| Compound | Symmetry | System | Theory | Remark | Result | experimental value |
|---|---|---|---|---|---|---|
| Ni2Cu3La | Cmmm | - | PET-OMat-S (machine-learned potential) | - | ΔHf -0.24 eV atom⁻¹ | Ni2Cu3La (P6/mmm): formation enthalpy = -107.5 kJ/mol (298 K) |
| Ti2N2O | Cmc2_1 | (010) surface, 6.1 Å slab | PW91 | - | calculated minimum vertical band gap 2.137 eV | - |
| PtNiGeSi | Pmm2 | (110) surface, 9.5 Å film | WC | doubtful: it includes the strain energy of another functional's geometry | E_surf 0.73 J/m2 | - |
| Ti2CN | Pmmn | - | PBE | - | mean density of states in a window of roughly ±0.2 eV centred on EF 0.289 states/eV per atom | - |